Calculated properties

Task: estimate the PBEsol result for rhenium tin carbide (Re3SnC) (No. 221).
Answer: lowest optical phonon at the zone centre (negative if imaginary) -123.5 cm⁻¹

Task: estimate the ADP (force field) result for intermetallic TaCu (No. 221) (P4/mmm starting geometry).
Answer: shear modulus (Hill average) 126.8 GPa, Young's modulus (Hill average) 341.3 GPa, energy relative to the CuPt type structure -147.4 meV/atom and Poisson's ratio (Hill average) 0.346

Task: estimate the PBEsol result for intermetallic AgHgIn6 (No. 187).
Answer: density of states within about 0.2 eV of the Fermi level 0.396 states/eV per atom

Q: What does LAK give for TiNbCN (R3m)?
A: The calculated band gap is 0.00 eV.